DFT results

We ran MACE-MPA-0 (machine-learned potential) on monoclinic B4N2AsP (space group Pm, #6) (remark: doubtful: the cell and its end members may not have kept one structure) and found that its alloy formation enthalpy from the Pmn21 parent compounds B2NP and B2NAs is 2.587 meV atom⁻¹.